Simulation summary

Compound; Space group; System; Functional; Remark; Binding energy to the dislocation (positive if they attract, charge +2) [eV]; Binding energy to the dislocation (positive if they attract, charge +1) [eV]; Binding energy to the dislocation (positive if they attract, charge 0) [eV]
carborundum; No. 216; O on C's site at the Si core of the Lomer edge dislocation, Burgers vector 1/2⟨110⟩, line along ⟨110⟩, glide plane (001), core structure: 5/7 ring, one defect per 12.3 Å of line; r2SCAN meta-GGA; "this method missed its lab check in Si; the crystal between the cell's cores is strongly sheared"; 1.48; 1.76; 2.02